DFT results

At the r2SCAN0 level, a neutral hydrogen vacancy (VH) in Sc2H3P3O9 in P6_3/m, hexagonal (supercell of 34 atoms) shows a calculated electronic gap between occupied and empty levels of 4.605 eV, a cell spin magnetic moment of 1 μ_B and a maximum spin magnetic moment on a single atom of 0.106 μ_B. According to PBEsol, a neutral Al vacancy (site 2 of 6) in GaAl6As5Sb2 in Cm (42-atom cell) has a calculated electronic gap between occupied and empty levels of 0.000 eV.